DFT results

Compound & Space group & Functional & Remark & Formation energy [eV/atom] \\
\hline
CdZn2O3 & Cm, no. 8 & SevenNet-0 (machine-learned potential) & - & -1.29 \\
YSc4InN6 & Cm, no. 8 & AM05 & doubtful: it includes the strain energy of another functional's geometry & -1.77 \\
WMoGeSi3 & Amm2 & PBE & - & -0.31 \\
Hg2PI & R3m, no. 160 & SevenNet-l3i5 (machine-learned potential) & doubtful: it relaxed to a cell whose proportions differ from the given one's by over 8% & -0.11 \\
WV2ReS8 & P-6m2 & PBE+rVV10L & doubtful: it includes the strain energy of another functional's geometry & -0.79 \\
Ti2CN & P4/mmm & PBE & - & -1.35 \\
K3Mn6O13 & C2/m, no. 12 & PBE+U & - & -1.84 \\
RuCo2Ni2Si10 & R3m & PBE & doubtful: it includes the strain energy of another functional's geometry & -0.34 \\